LuSi$_2$TaO$_8$ (I-4m2), $\mathrm{V_{O}}$ (q = 0) (site 2 of 2), 36-atom supercell, elemental reference states | SOGGA (remark: doubtful: it includes the strain energy of another functional's geometry) | ΔE$_f$ 5.31 eV
Ti$_2$RuPt$_5$ (Pbam), $\mathrm{V_{Pt}}$ (q = 0) (site 3 of 3), 32-atom supercell, elemental reference states | HSE (remark: doubtful: it includes the strain energy of another functional's geometry) | ΔE$_f$ 2.74 eV
HfSnS2 (R-3m), neutral Hf vacancy, 36-atom cell, from the pure elements | GGA-PBEsol | ΔE$_f$ 3.81 eV
Sc$_4$Cu$_2$ZnAl (R-3m), $\mathrm{V_{Cu}}$ (q = 0), 32-atom supercell, elemental reference states | PET-MAD-S 1.6 (machine-learned potential) | ΔE$_f$ 1.31 eV
Bi2O2BrI, neutral Bi-on-I antisite in a sheet, 24-atom cell, from the pure elements | DFT-LDA (remark: doubtful: it includes the strain energy of another functional's geometry) | ΔE$_f$ 3.56 eV
CsIn$_5$S$_8$ (C2/m), $\mathrm{V_{S}}$ (q = 0) (site 2 of 4), 28-atom supercell, elemental reference states | DFT-LDA (remark: doubtful: it includes the strain energy of another functional's geometry) | ΔE$_f$ 2.27 eV
Cd$_4$Hg$_2$Se$_5$Te (P3m1), $\mathrm{V_{Hg}}$ (q = 0) (site 1 of 2), 48-atom supercell, elemental reference states | MACE-MPA-0+D3(BJ) (machine-learned potential) | ΔE$_f$ 0.90 eV
V$_2$MoRu (P4/mmm), neutral vanadium antisite on the Ru site, 32-atom supercell, elemental reference states | r²SCAN | ΔE$_f$ 0.43 eV
BaLaPt$_8$B$_2$ (P6/mmm), $\mathrm{C_{i}}$ (q = 0), 36-atom supercell, elemental reference states | MS-B86bl (remark: doubtful: it includes the strain energy of another functional's geometry) | ΔE$_f$ 2.72 eV
ScZrSnC (P-3m1), $\mathrm{V_{C}}$ (q = 0) (next to 6 Zr), 32-atom supercell, elemental reference states | PET-OMat-S (machine-learned potential) | ΔE$_f$ 3.07 eV
Mg$_2$YSnN (P4/mmm), $\mathrm{V_{Y}}$ (q = 0), 30-atom supercell, elemental reference states | AM05 (remark: doubtful: it includes the strain energy of another functional's geometry) | ΔE$_f$ 4.44 eV
InGeGaTe3 (P3m1), neutral Te vacancy (next to 3 Ga and 3 In), 24-atom cell, from the pure elements | GGA-PBEsol (remark: doubtful) | ΔE$_f$ 1.42 eV
BaCoGa4 (Pmma), neutral Ga vacancy (7-fold site), 24-atom cell, from the pure elements | optB88-vdW (remark: doubtful: it includes the strain energy of another functional's geometry) | ΔE$_f$ 1.24 eV
Nb$_5$B$_2$As (Fmmm), $\mathrm{V_{Nb}}$ (q = 0) (3-fold site), 32-atom supercell, elemental reference states | r2SCAN+D3(BJ) | ΔE$_f$ 4.28 eV
In$_3$GaAl$_4$N$_8$ (P3m1), $\mathrm{V_{Al}}$ (q = 0) (site 2 of 4), 48-atom supercell, elemental reference states | r²SCAN | ΔE$_f$ 8.62 eV
V8W5 (R-3m), neutral W vacancy (6-fold site), 52-atom cell, V-rich | optB88-vdW (remark: doubtful: it includes the strain energy of another functional's geometry) | ΔE$_f$ 1.62 eV
Sr$_2$PtNiO$_6$ (R-3), $\mathrm{Pt_{Ni}}$ (q = 0), 40-atom supercell, elemental reference states | DFT-LDA (remark: doubtful: it includes the strain energy of another functional's geometry) | ΔE$_f$ 0.26 eV
LaPtAlO6 (P312), neutral Al interstitial, 27-atom cell, from the pure elements | MACE-MPA-0 (machine-learned potential) | ΔE$_f$ -8.00 eV
LaY2Pd9 (P4/mmm), neutral Pd vacancy (site 1 of 4), 24-atom cell, from the pure elements | r2SCAN+D3(BJ) | ΔE$_f$ 1.44 eV
Zr$_2$Cu$_2$GeSiP$_2$ (P-4m2), $\mathrm{P_{Ge}}$ (q = 0), 32-atom supercell, elemental reference states | DFT-LDA (remark: doubtful: it includes the strain energy of another functional's geometry) | ΔE$_f$ -0.36 eV
La9AlSn2 (P4/mmm), neutral Al-on-Sn antisite, 24-atom cell, from the pure elements | r2SCAN+SOC (remark: doubtful: it includes the strain energy of another functional's geometry) | ΔE$_f$ 1.29 eV
Y$_2$FeC$_2$ (C2/m), $\mathrm{V_{Y}}$ (q = 0) (5-fold site), 30-atom supercell, elemental reference states | r²SCAN | ΔE$_f$ 4.51 eV
MgScAu$_2$Si$_2$ (P-6m2), $\mathrm{V_{Si}}$ (q = 0), 24-atom supercell, elemental reference states | HSE (remark: doubtful: it includes the strain energy of another functional's geometry) | ΔE$_f$ 1.88 eV
RuNi$_4$Al$_5$ (P4/m), $\mathrm{Ru_{Ni}}$ (q = 0), 30-atom supercell, elemental reference states | PET-OMat-S (machine-learned potential) | ΔE$_f$ -0.07 eV